First-principles data

monoclinic AgIn (P2_1/m), (100) slab, 13.0 Å thick by HSE06 hybrid DFT -> density of states N(E) averaged over approximately E_F ± 0.2 eV 0.285 states/eV per atom
hexagonal Hf3RhCo2Al3 (P-62m), (10-10) slab, 17.8 Å thick by HSE06 hybrid DFT -> density of states N(E) averaged over approximately E_F ± 0.2 eV 0.508 states/eV per atom
hexagonal ScTiNi (P-62m), (10-10) slab, 3.6 Å thick by PBEsol+SOC -> density of states N(E) averaged over approximately E_F ± 0.2 eV 1.299 states/eV per atom, max. atomic spin moment m_s 0.635 μ_B, maximum on-site orbital magnetic moment (absolute value) 0.016 μ_B
tetragonal Sc4TiIr5 (P4/mmm), (110) slab, 6.5 Å thick by r2SCAN meta-GGA -> density of states N(E) averaged over approximately E_F ± 0.2 eV 0.602 states/eV per atom